Computed values

Ba3SrBi2S (space group Immm); DFT (PBEsol); enthalpy of formation: -1.23 eV atom⁻¹
monoclinic tungsten trioxide (space group #14); r2SCAN meta-GGA (remark: doubtful: it includes the strain energy of another functional's geometry); enthalpy of formation: -2.31 eV atom⁻¹ [experimental value: formation enthalpy = -843.4 kJ/mol]
intermetallic Zr$_3$RuFe$_2$ (space group #123); HSE06 hybrid DFT (remark: doubtful: it includes the strain energy of another functional's geometry); enthalpy of formation: -0.20 eV atom⁻¹
Ca2AgAuAs2 (space group P-6m2); PET-MAD-S 1.6 (machine-learned potential); enthalpy of formation: -0.92 eV atom⁻¹
LiRuO3 (space group C2/m); OFR2 (remark: doubtful: the cell isn't fully relaxed); enthalpy of formation: -1.36 eV atom⁻¹
CuAg$_2$InTiSe$_4$ (space group #111); DFT-LDA; enthalpy of formation: -0.35 eV atom⁻¹
In$_5$Al$_2$P$_5$Sb$_2$ (space group #160); HSE06 hybrid DFT (remark: doubtful: it includes the strain energy of another functional's geometry); enthalpy of formation: -0.31 eV atom⁻¹
BeCd$_3$Te$_3$Se (space group #160); HSE06 hybrid DFT; enthalpy of formation: -0.57 eV atom⁻¹
ordered Ba$_{1.5}$Sr$_{0.5}$SnTe$_3$ (space group #1); HSE06 hybrid DFT; enthalpy of formation: -1.40 eV atom⁻¹
orthorhombic copper germanium selenide; MACE-MPA-0 (machine-learned potential); enthalpy of formation: -0.25 eV atom⁻¹ [experimental value: formation enthalpy = -173.9 kJ/mol (298 K, EMF)]
intermetallic Sc$_3$Rh$_2$ (space group #164); HSE06 hybrid DFT (remark: doubtful: it includes the strain energy of another functional's geometry); enthalpy of formation: -0.94 eV atom⁻¹
Cu$_3$NiV$_4$O$_{14}$ (copper nickel vanadium oxide) (space group #1); r2SCAN meta-GGA; enthalpy of formation: -1.92 eV atom⁻¹
intermetallic Sr$_2$Pd$_4$CuGa$_3$ (space group #115); r2SCAN meta-GGA; enthalpy of formation: -0.67 eV atom⁻¹
LiAgAl$_2$Se$_4$ (lithium silver aluminum selenide) (space group #82); DFT (PBEsol); enthalpy of formation: -0.82 eV atom⁻¹
RbNbI$_2$Cl$_4$ (space group #2); HSE06 hybrid DFT (remark: doubtful: it includes the strain energy of another functional's geometry); enthalpy of formation: -1.32 eV atom⁻¹
Sr2Bi3 (space group Immm); r2SCAN meta-GGA; enthalpy of formation: -0.83 eV atom⁻¹
intermetallic ZrTi$_2$Re$_8$Al (space group #156); LAK (remark: doubtful: it includes the strain energy of another functional's geometry); enthalpy of formation: -0.31 eV atom⁻¹
intermetallic Pd$_2$Au$_3$Sn$_2$ (space group #12); vdW-DF3-opt2 (remark: doubtful: it includes the strain energy of another functional's geometry); enthalpy of formation: -0.25 eV atom⁻¹
Zr2V3Ir (space group P63/mmc); r2SCAN meta-GGA; enthalpy of formation: -0.45 eV atom⁻¹
In$_3$BiSSeTe$_4$ (space group #8); r2SCAN+D3(BJ); enthalpy of formation: -0.43 eV atom⁻¹
NbMo$_4$SSe$_9$ (space group #8), two-dimensional crystal, 1 layer; r2SCAN meta-GGA (remark: doubtful: it includes the strain energy of another functional's geometry); enthalpy of formation: -0.79 eV atom⁻¹
intermetallic Au$_4$Cu$_5$Zn (space group #12); HSE06 hybrid DFT (remark: doubtful: it includes the strain energy of another functional's geometry); enthalpy of formation: -0.11 eV atom⁻¹
intermetallic TiAl$_5$ (space group #12); HSE06 hybrid DFT (remark: doubtful: it includes the strain energy of another functional's geometry); enthalpy of formation: -0.15 eV atom⁻¹
PbMnBr4 (space group P2/m); rVV10; enthalpy of formation: -1.07 eV atom⁻¹